DFT results

formula  symmetry  case  theory  remark  result
double perovskite Sr2AlTaO6  Fm-3m  As substituting for O, 1 in 24  r²SCAN  -  substitution energy 10.0 eV
L21 AlCo2Mn  -  (1 1 0) slab, 4.0 Å film  HSE06  doubtful  work function 4.5 eV
Ce2Pd2Pb  P4/mbm  (100) surface, 11.7 Å film  r²SCAN+SOC  doubtful: it includes the strain energy of another functional's geometry  surface energy 1.3 J/m²
Cr2S4Zr  C2/m, No. 12  (0 0 1) slab, 16.2 Å film  PET-OMat-S (machine-learned potential)  -  surface energy 0.2 J/m²